Simulation summary

crystal  space group  case  method  remark  result
bixbyite In₂O₃  Ia3̄  substitutional Ti impurity at the In site adjacent to the O self-interstitial (Ti_In–Oᵢ), defect charge +2, S = 1/2, In position (6 × O, d_avg = 2.19 Å), ~C1 point symmetry  r²SCAN on HSE06 geometries  -  net unpaired spin on all indium atoms combined -0.01 electrons; net unpaired spin on all oxygen atoms combined 1.03 electrons; net unpaired spin on all titanium atoms combined -0.02 electrons
InP  -  substitutional N impurity at the P site adjacent to a P vacancy (N_P–V_P), 0 charge state, S = 1/2, symmetry close to C1  DFT-HSE06  this charge is never the stable one  net unpaired spin on all indium atoms combined 0.59 electrons; net unpaired spin on all nitrogen atoms combined 0.09 electrons; net unpaired spin on all phosphorus atoms combined 0.31 electrons